First-principles data

Br2CdH6P2 (space group C2/m) by r2SCAN+rVV10 -> theoretical density 3.05 g/cm3, cohesive energy 2.64 eV/atom
Pb impurity in Ag at 500 °C and −1.5 GPa by DFT (PBEsol) (remark: positive pressure is hydrostatic tension) -> activation barrier for impurity exchange with a neighbouring vacancy 0.341 eV, attempt frequency 1.63 THz
EuFSi2 (space group R-3m) by r2SCAN meta-GGA -> ΔE_f -1.7 eV/atom
Sr3Sc2O5Cl2 (space group I4/mmm) by r2SCAN+rVV10 -> self-trapping energy of the hole polaron 0.57 eV, energy of the self-trapped hole level above the valence band maximum 1.81 eV